{"compound": "rearranged form of bare monoclinic HfO2(001), after replacing 11.4 O per nm² by S", "system": "reaction O(surface) + 1/2 S2(g) → S(surface) + 1/2 O2(g), A = 1.05 nm² per surface cell", "method": "r2SCAN+rVV10", "remark": "not checked against measurements; a rebuilt layer, which a real surface needn't reach", "mean differential reaction energy over the range from zero to this coverage [eV]": 2.05}